Simulation summary

Within scalar-relativistic MP2, an isolated pair of neutral Nb and Lu atoms (lowest electronic state found, relative to the separate atoms) (remark: not checked against measurements; far from CCSD(T), as second order isn't enough) is found to have a potential energy of interaction with the atoms 1.5 Å apart of 16.38 eV and a potential energy of interaction with the atoms 1.6 Å apart of 8.732 eV.
CH3C(CH2)NC(CH3)N(ads) → CH3C(CH2)N(ads) + CH3CN(ads) on Cu(111) was studied in rev-vdW-DF2 (remark: not checked against measurements), where its reaction energy with each species adsorbed separately equals 0.71 eV.
an acac adlayer on Ni/Si-terminated NiSi(111) (1.16 nm² cell, acac: acetylacetonate) was studied in RPBE//rev-vdW-DF2 (remark: not checked against measurements), where its integral formation energy per adsorbate at 1.7 nm⁻² coverage, vs. CH4(g), H2O(g) and H2(g) equals 5.59 eV, its integral formation energy per adsorbate at 2.6 nm⁻² coverage, vs. CH4(g), H2O(g) and H2(g) equals 5.63 eV and its integral formation energy per adsorbate at 4.3 nm⁻² coverage, vs. CH4(g), H2O(g) and H2(g) equals 6.78 eV.
Within HSE06-D3(BJ)//r²SCAN+rVV10, the reaction O-H* + O-Si(SiCl3)Cl2* → (O)2Si(SiCl3)Cl* + HCl (later ligand exchange; following O-H* + Si2Cl6 → O-Si(SiCl3)Cl2* + HCl; the grafted Si is bonded to one O of the surface; SiCl3 = trichlorosilyl) on Si(100)-(2×1) with each dimer carrying OH on one atom and H on the other, OH always on the same side of the row (1.18 nm² slab cell) (remark: not checked against measurements; includes a rearrangement after desorption; may be largely strain) is found to have an E_des (product) of -0.23 eV.
Within transition-state theory on HSE06-D3(BJ)//r²SCAN+rVV10, the etch step (*O)2SiF2 + H(g) → (*O)SiHF2 + *O• (H• breaking the Si-O back bond, from the Si side) on amorphous SiO2 with a surface F coverage of 4.1 nm⁻² (site with one Si initially coordinated to two F (1.56, 1.58 Å) and two O (1.60, 1.61 Å), cleavage of its 1.60 Å bond, 1.45 nm² surface cell) (remark: this method missed its lab check on barriers; a lower path may exist; one patch of a glass that a learned potential made; one site of one small amorphous model; semilocal DFT tends to lower or remove radicals' barriers; the surface is metastable, as it has a lower form) is found to have a log10 of the reaction rate per free site in s⁻¹ from the gas phase at 1 Torr and 25 °C of -40.0, a log10 of the reaction rate per free site in s⁻¹ from the gas phase at 1 Torr and 250 °C of -20.5 and a log10 of the reaction rate per free site in s⁻¹ from the gas phase at 1 Torr and 600 °C of -10.2.
Within r²SCAN+rVV10, one NO molecule in SiOCN glass (H atomic fraction 11%, model stoichiometry Si40O40N18C10H14) (most stable site in a single supercell, center 3.13 Å from the nearest unperturbed host atom, shortest guest–host distance d(N–H) = 2.80 Å) (remark: not checked against measurements; the glass is a bond-switching model; the search can miss sites where the gas takes an electron or reacts) is found to have a solution energy (relative to the free gas, negative if bound) of -0.38 eV and a zero-point energy (ZPE) contribution to the energy of solution of 0.02 eV.
the aqueous cleavage of the Sn-O bond of Sn(OH)3-OZn(OH)(H2O)2 (a cluster model of an oxide of In, Ga, Zn or Sn, such as IGZO or ITO) by HCl (3 further explicit waters, etchant at 1 mol/L, its parts already together, a path on which the metal first binds the new group) was studied in ωB97M-V/C-PCM//B3LYP-D4 (remark: this method missed its lab check; the metal has fewer neighbors than in many solids, so may react far more easily than its film; the metal may hold too few waters; ωB97M-V's barriers on metals are below measured ones; forms with a further bridge, which can be much lower, were left out), where its overall free-energy barrier ΔG‡ (25 °C, largest climb from the reactants or any earlier minimum) equals 64.4 kJ/mol and its log10 of the Eyring rate constant per bond (s⁻¹) at 25 °C and 1 M preassociated etchant equals 1.5.
A Ga atom (neighbours O at 1.84, 1.84, 1.89, 1.98 and 2.15 Å; nearest metal Zn at 3.03 Å; 2.56 Å from the defect) at interstitial H (charge +1; as a hydroxyl; nearest metals Zn at 2.4 Å, Ga at 2.6 Å, Ga at 2.6 Å, In at 3.1 Å and Zn at 3.2 Å) in InGaZnO4 (amorphous, low density, 5.53 g/cm³) was studied in LAK on r²SCAN geometries (remark: such values missed their lab check; a learned potential made the glass), where its ⁷¹Ga QCC (C_Q) equals -21.2 MHz and its electric-field-gradient (EFG) asymmetry η equals 0.88.
the Al-terminated θ-CuAl2(110)/B/Al2-terminated θ-CuAl2(110) junction with 8.2 B atoms/nm² (layers listed bottom to top, close-packed directions aligned) was studied in PBEsol + Landauer transport (remark: the same calculation in r2SCAN missed its lab check on sharp joins of pure metals; an idealized interface; may not be converged; a lower structure may exist), where its ASR (area-specific resistance) equals 0.662 fΩ m², its average probability of electron reflection equals 37.9 % and its ballistic Landauer conductance per unit area equals 0.5729 ×10¹⁵ S/m².
Co on Al's site in wurtzite AlN in P63mc (charge -1, 3 unpaired electrons, no free-carrier scattering, 1e20 defects/cm³, averaged over directions) was studied in HSE06 (partly with r²SCAN force constants) + T-matrix and Boltzmann transport (remark: the same calculation in r2SCAN missed its lab check on dopants that give free carriers; the defect's scattering is probably a little low; leaves out scattering by the defect's spin or reorientation), where its lattice contribution to thermal conductivity at 300 K including boundary scattering with Lb = 20 nm equals 29.1 W m⁻¹ K⁻¹, its lattice contribution to thermal conductivity at 300 K including boundary scattering with Lb = 100 nm equals 60.7 W m⁻¹ K⁻¹ and its lattice contribution to thermal conductivity at 300 K including boundary scattering with Lb = 1000 nm equals 103 W m⁻¹ K⁻¹.
Within r2SCAN meta-GGA, Sb migration by the interstitial mechanism in beta-Si3N4 in P63/m (path: the lowest for long-range travel along one line, charge +1) (remark: not checked against measurements) is found to have a lowest eigenvalue of the saddle-point elastic dipole tensor relative to the orientation-averaged ground state (positive for lattice expansion) of -1.2 eV, a middle principal value of the elastic dipole difference between the transition state and the orientational average of the ground state, positive for expansion of 0.4 eV and a largest principal value of the saddle-point elastic dipole tensor relative to the orientationally averaged ground-state dipole tensor (positive for lattice expansion) of 0.4 eV.
Within r²SCAN+SOC, hexagonal ordered ZrSb0.5P0.5 in #194 (relaxed using the r2SCAN functional) is found to have an average carrier speed at the Fermi level of 4.69 ×10⁵ m/s.
a near-interfacial V_O defect (neighbor substitution: 2 Hf → 2 Al) in the all-amorphous HfO2/In2O3 heterostructure (in the amorphous HfO2, 1.0 Å away from interface 1) was studied in HISS (remark: one site in one model; a metastable level in HSE06; the same calculation in HSE06 missed its lab check), where its thermodynamic transition level ε(+2/+1) relative to the valence band maximum of amorphous In2O3 equals 2.01 eV and its thermodynamic transition level ε(+1/0) relative to the valence band maximum of amorphous In2O3 equals 1.52 eV.
Within rev-vdW-DF2, HCO adsorbed on Mo(110) already carrying 5.3 Cl adatoms per square nanometre (simulation cell of 1.12 nm² in the surface plane) (remark: the layer rearranges into a higher form than its reference, and a lower one may exist) is found to have a nearest surface Mo distance from adsorbate C of 2.14 angstrom, a nearest surface Mo distance from adsorbate O of 2.08 angstrom, an intra-adsorbate C–H bond length of 1.10 angstrom and an intra-adsorbate C–O bond length of 1.40 angstrom.
Within HSE06 on r²SCAN geometries, glide on (110) with slip vector 1/2[1-10] in cubic lead(II) selenide (PbSe) in #225 (remark: not checked against measurements; the crystal is soft or unstable, so it depends on the cell's height) is found to have a γ_usf with in-plane atomic positions held fixed and relaxation along the plane normal of 315 mJ/m².
A Cl atom (bonded to Hf of the surface; accepting an H bond from O) of reacted ZrCl4 (split into Cl3Zr (on Hf and O) and Cl (on Hf)) on hydroxylated monoclinic HfO2(-111), with 2.3 terminal OH and 2.3 bridging OH per nm² (coverage 0.76 per nm²) was studied in PBEsol ΔSCF on r²SCAN+rVV10 geometries (remark: not checked against measurements; other products may be lower), where its Cl 2p3/2 CLS vs. Zr-bonded Cl in gas-phase ZrCl4 equals -3.33 eV.
Within r2SCAN meta-GGA, the (111) ISF in cubic zinc sulphide (ZnS) in #216 (3% out-of-plane tensile strain, with work against the resulting constant stress counted in the energy, periodic array with 45 Å spacing) (remark: not checked against measurements; a shift away from the gap comes only from the repetition) is found to have a calculated BGN of -0.005 eV, a ΔEv relative to the perfect crystal of 0.003 eV and a conduction band offset relative to the perfect crystal (positive upward) of 0.008 eV.
Within ωB97X-D3(BJ), a reaction intermediate (RhCl(CO)2 + SiF2 → Rh(SiClF2)(CO)2, insertion, gas phase) (singlet, with both the reactant and the product bonds) is found to have a length of the Rh–Cl bond that is cleaved in the reaction of 2.47 angstrom, a MBO of the Rh–Cl bond that breaks in the reaction of 0.37, a d(Rh–Si) for the bond formed by the reaction of 2.23 angstrom, a Rh-Si MBO (bond formed on reaction) of 0.93, a d(Si–Cl) for the bond formed by the reaction of 2.17 angstrom and a Si-Cl MBO (bond formed on reaction) of 0.86.
the gas-phase ion-pair formation e⁻ + Zr(NH2)(NMe2) → Zr(NH2)⁺ + NMe2⁻ + e⁻ was studied in CCSD(T)//ωB97X-D3(BJ) (remark: not checked against measurements; a ground state's spin is unsure), where its reaction threshold energy from thermochemistry at 0 K equals 9.52 eV.
Within r²SCAN+rVV10, the reaction Si-C + H2 → Si-H + H-C of one molecule with one Si-C bond in a-SiOC (9 at.% C, H-free, Si42C10O64 supercell) (at one 2.05 Å bond picked for a low transition state, with the attacked Si bonded to 2 O and 2 C, and the leaving C to 4 Si at angles of 100°, 101° and 113° to the bond, with the molecule beside it, before it reacts) (remark: the glass is a bond-switching model) is found to have an internuclear distance r between the attacked silicon and the leaving carbon of 2.05 angstrom, a r(Si_attacked–H_mol) for the molecule's attacking atom of 3.88 angstrom, a distance between the molecule's attacking and transferred hydrogen atoms of 0.75 angstrom and an internuclear distance r from the migrating H to the leaving-group C of 4.37 angstrom.
the gas-phase reaction Ga(OEt) → Ga(OH) + C2H4 was studied in transition-state theory on CCSD(T)//PBE0-D3(BJ) (remark: not checked against measurements), where its log10 k∞ (s⁻¹) at 200 °C equals -16.4, its log10 k∞ (s⁻¹) at 300 °C equals -11.1 and its log10 k∞ (s⁻¹) at 400 °C equals -7.4.
the dissociative attachment of a free electron to SnCl(NH2) (gas phase, products Sn(NH2)⁻ and Cl) was studied in CCSD(T)//ωB97X-D3(BJ) (remark: not checked against measurements), where its reaction threshold energy from thermochemistry at 0 K equals 3.48 eV.
The reaction Cl* + H* → HCl(g) (recombinative desorption) at the two atoms of one dimer (Ge-Cl and Ge-H) on Cl-terminated Ge(001)-(2×1) except at the reaction site (2.56 nm² slab cell) was studied in r²SCAN+rVV10 (remark: not checked against measurements), where its reaction energy with products at infinite separation equals 1.97 eV, its E_rxn, adsorbed final state, no desorption equals 1.47 eV and its E_des (product) equals 0.50 eV.
Within ωB97M-V/SMD//B3LYP-D4, the aqueous cleavage of the Si-N bond of Si(NH2)2F-NHSiH3 (a cluster model of silicon nitride) by NH2O⁻ (3 further explicit waters, etchant at 1 mol/L, an alternative to the lowest path found, associative path) (remark: this method missed its lab check; ωB97M-V's Si-N barriers are far below those from measured etch rates) is found to have an overall free-energy barrier ΔG‡ (25 °C, largest climb from the reactants or any earlier minimum) of 67.0 kJ/mol.